Simulation summary

| formula | space group | case | method | V/N [A^3/atom] |
|---|---|---|---|---|
| Hf2ZnN | No. 166 | biaxially strained by -1.2% in the (0001) plane | MS-B86bl | 15 |